DFT results

unterminated 4H-SiC(11-20) surface, C atom (bonded to 3 H and C; one of 2 alike) of intact adsorbed acetylacetone (enol), adsorbed at a surface density of 0.93 × 10¹⁴ per cm²; PBEsol ΔSCF on r²SCAN+rVV10 geometries (remark: not checked against measurements; at best metastable, as a reacted form is lower); core-level C 1s binding-energy shift relative to C bonded to 3 H and C in gaseous Hacac, a mean over 2 such atoms: -1.50 eV
Si(100)-(2×1), with one F on each dimer atom, C atom (in C9H17HfN2; bonded to H, 2 C and Hf; one of 5 alike) of reacted HfCp(NMe2)3 (split into C9H17FHfN2 (with F from the slab, with no bond to the surface) and C2H6N (on Si)), coverage 0.85 per nm²; PBEsol ΔSCF on r²SCAN+rVV10 geometries (remark: not checked against measurements; other products may be lower); C 1s core-level shift with respect to C bound to H, 2 C and Hf in gas-phase CpHf(NMe2)3: 0.46 eV
clean α-Al₂O₃(0001), C atom (bonded to 3 H and C; one of 2 alike) of intact adsorbed HNEt2, adsorbed at a surface density of 0.73 × 10¹⁴ per cm²; HSE06 ΔSCF on r²SCAN+rVV10 geometries (remark: not checked against measurements); core-level C 1s binding-energy shift (relative to C bonded to 3 H and C in gaseous HNEt2): -0.32 eV
bare Cu(111), C atom (in C4FeO4; bonded to O and Fe; one of 2 alike) of reacted Fe(CO)5 (split into C4FeO4 (on Cu) and CO (on Cu)), coverage 1.14 per nm²; PBEsol ΔSCF on r²SCAN+rVV10 geometries (remark: not checked against measurements; other products may be lower); core-level C 1s binding-energy shift (relative to C bonded to O and Fe in gaseous Fe(CO)5, a mean over 5 such atoms, after adding the adsorbate-free surface's work function): -2.97 eV
α-cristobalite SiO₂(101) surface with 4.9 single silanol groups per nm², C atom (in C2H6O2Sb; bonded to 3 H and C) of the adsorbed product of the step O-Sb(OEt)2* + H2O → O-Sb(OH)(OEt)* + EtOH (earlier: Sb(OEt)3 binds at O-H and loses OEt as EtOH), adsorbed at a surface density of 0.61 × 10¹⁴ per cm²; PBEsol ΔSCF on r²SCAN+rVV10 geometries (remark: not checked against measurements; the product may have lower forms; less sure, as electrons probably drifted into a level that the hole pulls down); core-level C 1s binding-energy shift (relative to C bonded to 3 H and C in gaseous Sb(OEt)3): 0.13 eV
pristine β-Si₃N₄(0001), C atom (bonded to 2 H and 2 C; C-C 1.49 to 1.53 Å) of intact adsorbed Ru(EtCp)2, adsorbed at a surface density of 0.67 × 10¹⁴ per cm²; HSE06 ΔSCF on r²SCAN+rVV10 geometries (remark: not checked against measurements; the surface is metastable, as it has a lower form; partly dissociated, with a bond stretched by over 18%); core-level C 1s binding-energy shift (relative to C bonded to 2 H and 2 C in gaseous Ru(EtCp)2): 0.37 eV
bare NiSi(010), in the setting Pnma, whose b is the shortest axis, C atom (bonded to 3 H and C; one of 3 alike) of intact adsorbed tBuOH, coverage 0.89 per nm²; r²SCAN ΔSCF on r²SCAN+rVV10 geometries (remark: not checked against measurements; the thin slab distorts; the surface is metastable, as it has a lower form; the hole is probably overscreened in this small cell); core-level C 1s binding-energy shift (relative to C bonded to 3 H and C in gaseous tBuOH, after adding the adsorbate-free surface's work function): -0.34 eV; final-state (screening) part of the C 1s shift (relative to C bonded to 3 H and C in gaseous tBuOH, after adding the adsorbate-free surface's work function): -1.85 eV
Ir(111)-(2×2) with 0.25 ML of O in fcc sites, C atom (in C7H9; bonded to H and 2 C; C-C 1.39 to 1.40 Å) of the adsorbed product of the step Ru(EtCp)2 → Ru(EtCp)* + EtCp*, adsorbed at a surface density of 0.98 × 10¹⁴ per cm²; r²SCAN ΔSCF on r²SCAN+rVV10 geometries (remark: not checked against measurements; the product may have lower forms); core-level C 1s binding-energy shift (relative to C bonded to H, 2 C and Ru in gaseous Ru(EtCp)2, the lower in binding energy of 2 such, after adding the adsorbate-free surface's work function): -0.30 eV; initial-state part of the C 1s shift (relative to C bonded to H, 2 C and Ru in gaseous Ru(EtCp)2, the lower in binding energy of 2 such, after adding the adsorbate-free surface's work function): 1.79 eV; final-state (screening) part of the C 1s shift (relative to C bonded to H, 2 C and Ru in gaseous Ru(EtCp)2, the lower in binding energy of 2 such, after adding the adsorbate-free surface's work function): -2.09 eV
bare monoclinic HfO2(-111), C atom (in C4H13N2Si; bonded to 3 H and N; one of 4 alike) of the adsorbed product of the step SiH(NMe2)3 → SiH(NMe2)2* + NMe2*, coverage 0.76 per nm²; r²SCAN ΔSCF on r²SCAN+rVV10 geometries (remark: not checked against measurements; the product may have lower forms); EB(C 1s) − EB(C 1s, C bonded to 3 H and N in gas-phase SiH(NMe2)3): 0.38 eV; C 1s core-level shift in the initial-state approximation, referenced to C bonded to 3 H and N in gaseous HSi(NMe2)3: 1.60 eV; final-state component of the C 1s XPS shift relative to C with 3 H and N neighbors in gaseous tris(dimethylamino)silane: -1.22 eV
surface-hydroxylated bixbyite-structured In₂O₃(111) bearing 3.4 bridge-bonded OH per nm², C atom (in CHO2; bonded to H and 2 O) of reacted HCOOH (split into CHO2 (on In) and H (on O)), adsorbed at a surface density of 0.56 × 10¹⁴ per cm²; HSE06 ΔSCF on r²SCAN+rVV10 geometries (remark: not checked against measurements; other products may be lower; less sure, as electrons probably drifted into a level that the hole pulls down); C 1s XPS peak shift on the binding-energy scale (zero at C bonded to H and 2 O in gas-phase HCOOH): -2.52 eV
(0001)-oriented wurtzite-phase ZnO, surface-hydroxylated to 5.6 bridging OH groups/nm², C atom (bonded to O and 2 C, and to O of the surface) of intact adsorbed hexafluoroacetylacetone (enol), adsorbed at a surface density of 0.92 × 10¹⁴ per cm²; PBEsol ΔSCF on r²SCAN+rVV10 geometries (remark: not checked against measurements; the slab has an unscreened polarization field; a bond of the surface opens); C 1s binding energy shift relative to C bonded to O and 2 C in gas-phase Hhfac (heavy-atom neighbors at 1.31, 1.36 and 1.52 Å): -2.81 eV
Mo(110) (clean surface), C atom (bonded to H, 2 C and Mo; one of 4 alike) of intact adsorbed Mo(C6H6)2, adsorbed at a surface density of 0.89 × 10¹⁴ per cm²; r²SCAN ΔSCF on r²SCAN+rVV10 geometries (remark: not checked against measurements; partly dissociated, with a bond stretched by over 18%); core-level C 1s binding-energy shift (relative to C bonded to H, 2 C and Mo in gaseous Mo(C6H6)2, after adding the adsorbate-free surface's work function): -1.33 eV; initial-state part of the C 1s shift (relative to C bonded to H, 2 C and Mo in gaseous Mo(C6H6)2, after adding the adsorbate-free surface's work function): 1.02 eV; final-state (screening) part of the C 1s shift (relative to C bonded to H, 2 C and Mo in gaseous Mo(C6H6)2, after adding the adsorbate-free surface's work function): -2.35 eV